compound & system & method & remark & net growth per cycle of cobalt at a deposition temperature of 100 °C [atoms/nm²] & net growth per cycle of silicon at a deposition temperature of 100 °C [atoms/nm²] & net growth per cycle of cobalt at a deposition temperature of 200 °C [atoms/nm²] & net growth per cycle of silicon at a deposition temperature of 200 °C [atoms/nm²] & net growth per cycle of cobalt at a deposition temperature of 300 °C [atoms/nm²] & net growth per cycle of silicon at a deposition temperature of 300 °C [atoms/nm²] \\
\hline
thermal ALD of CoSi2 on Co/Si-terminated CoSi2(110) from Co(EtCp)2, then SiH3N(CH3)2 & doses: 10 Pa for 2 s then 100 Pa for 10 s, with 5 s purges & a mean-field microkinetic model on optB88-vdW//rev-vdW-DF2 (worse than guessing on published processes) & this model missed its lab check; growth from the precursor alone may be false; the model has no sink for the precursor's carbon, so any that stays limits growth; no growth of CoSi2, with solid C favoured; that may be false, as this functional puts deposition too far uphill & 0.00 & 0.00 & 0.00 & 0.00 & 0.00 & 0.00 \\